formula & symmetry & method & result \\
\hline
Ca3Au4In & R-3m & r²SCAN & Ca–Au nearest-neighbor distance 3.00 Å; Au–In nearest-neighbor distance 3.09 Å \\
Au2SnBi & Pmmn & r²SCAN+rVV10 & ρ × λ (worst axis) 13.5 ×10⁻¹⁶ Ω m² \\
VCoNiZn & F$\bar{4}$3m & r²SCAN & reflectance (λ = 450 nm) 64 %; reflectance (λ = 550 nm) 56 %; reflectance (λ = 633 nm) 59 %; reflectance (λ = 650 nm) 60 % \\
Cs$_{3}$BeF$_{5}$ & I4/mcm & r²SCAN & formation energy -3.2 eV atom⁻¹ \\
Ba$_{3}$Pb(SO$_{4}$)$_{4}$ & Pm & r²SCAN & b-axis hole mass m$_{h}$,b 13 m₀; hole mass 17° off the bc-plane normal 17 m₀; m* of holes at 17° from the c-axis 35 m₀ \\
CaNi2PaO6 & P21 & r²SCAN+U & mean Bader atomic volume of calcium 11.9 Å^3; mean Bader atomic volume of nickel 9.5 Å^3; mean Bader atomic volume of protactinium 15.9 Å^3; mean Bader atomic volume of oxygen 13.3 Å^3 \\
VGeSb & P4/nmm & r²SCAN & V 3d PDOS per atom integrated over occupied states 4.1; centroid of the occupied V 3d PDOS (E$_{F}$ = 0) -1.79 eV; Ge 4s PDOS per atom integrated over occupied states 1.3; centroid of the occupied Ge 4s PDOS (E$_{F}$ = 0) -9.26 eV; Ge 4p PDOS per atom integrated over occupied states 2.8; centroid of the occupied Ge 4p PDOS (E$_{F}$ = 0) -4.38 eV \\
PbInNpCl$_{6}$ & P$\bar{3}$1c & r²SCAN+U & average Pb Bader charge 1.34 e; average In Bader charge 0.85 e; average Np Bader charge 2.11 e; average Cl Bader charge -0.72 e \\
MgCo$_{3}$O(PO$_{4}$)$_{3}$ & P$\bar{1}$ & HSE & maximum absolute local magnetic moment on Co (atomic-sphere integration) 3.05 Bohr magnetons; maximum absolute local magnetic moment on O (atomic-sphere integration) 0.20 Bohr magnetons \\
La2Cu3Ga5 & Ibam & r²SCAN & reflectance (λ = 450 nm) 51 %; reflectance (λ = 550 nm) 52 %; reflectance (λ = 633 nm) 53 %; reflectance (λ = 650 nm) 52 % \\
LaY$_{2}$Rh$_{3}$ & P$\bar{3}$m1 & r²SCAN & shear modulus μ 19.5 GPa; E 55.1 GPa; transverse contraction ratio 0.41; theoretical density 8.25 g/cm³; incompressibility K 106 GPa; elastic anisotropy index Aᵁ 0.37 \\
Au$_{7}$In$_{2}$Bi & Cmmm & r²SCAN & atomic volume 22 Å3/atom \\